Computed values

Si (Fd3̄m, cubic), ordered alloy with Zn substituting for 1 of 16 Si atoms, electrically neutral F4̄3m cell of Si₁₅Zn, tensile test along [111], fully relaxed apart from the imposed strain | r2SCAN | distance between the Si-Si neighbours that the load stretches most (at 0% tensile strain): 2.362 Å | distance between the Si-Si neighbours that the load stretches most (at 1% tensile strain): 2.376 Å | distance between the Si-Si neighbours that the load stretches most (at 2.5% tensile strain): 2.396 Å | distance between the Si-Si neighbours that the load stretches most (at 5% tensile strain): 2.433 Å | distance between the Si-Si neighbours that the load stretches most (at 7.5% tensile strain): 2.479 Å | distance between the Si-Si neighbours that the load stretches most (at 10% tensile strain): 2.534 Å